First-principles data

HISS gives TlGeI3 (R-3) a calculated band gap Eg of 3.46 eV.
SCAN gives La2RhNiB2N2 (P-4m2) a calculated band gap Eg of 0.00 eV.
HSE06 hybrid DFT predicts that TiMo2Si6 (C222) has a calculated band gap Eg of 0.00 eV.
HSE06 hybrid DFT predicts that zinc gallium silicide (ZnGa3Si4) (Imm2) (fixed ZnGa3Al4 cell) has a calculated band gap Eg of 0.00 eV.
HSE06 hybrid DFT gives zinc oxide (F-43m) (ε_biax = -1.6% in the (110) plane) a calculated band gap Eg of 2.23 eV. In experiments on unstrained ZnO (zinc blende, F-43m), the band gap is 3.27 eV.
DFT (PBEsol) gives Cd4Hg2S4TeSe (P1) (remark: doubtful: it relaxed to a cell whose proportions differ from the given one's by over 8%) a calculated band gap Eg of 0.14 eV.
r²SCAN+rVV10 predicts that intermetallic TiMnNiAl (F-43m) has a calculated band gap Eg of 0.00 eV.
revM06 predicts that CaSiTeO6 (P-6c2) has a calculated band gap Eg of 7.45 eV.